{"formula": "hydroxyl-terminated α-Al2O3(0001) at a bridging OH coverage of 15.3 nm⁻²", "case": "Cu atom (in C8H17Cu2N2; bonded to N and Cu, and to O of the surface; one of 2 alike) of the adsorbed product of the step O-H* + [Cu(iPr-amd)]2 → O-Cu2(iPr-amd)* + HiPr-amd (iPr-amd = N,N'-diisopropylacetamidinato), adsorbed at an areal density of 0.73/nm²", "xc": "r2SCAN+rVV10", "remark": "the product may have lower forms", "Cu–N bond length [Å]": 1.85, "r(Cu-Cu) [Å]": 2.47, "d(Cu–O_surf) [Å]": 1.88, "z coordinate relative to the highest non-hydrogen atom of the slab without adsorbate [Å]": 1.8}